Simulation summary

According to SevenNet-0 (machine-learned potential), In16Se5S7 [Pm] (remark: doubtful: it relaxed to a cell whose proportions differ from the given one's by over 8%) has a Hill shear modulus of 9.64 GPa, a Hill-averaged Young's modulus of 25.34 GPa, a maximum phonon frequency at Γ (simulation cell) of 242.8 cm^-1 and an alloy formation enthalpy from the Pnnm parent compounds In4Se3 and In4S3 of 1.706 meV/atom.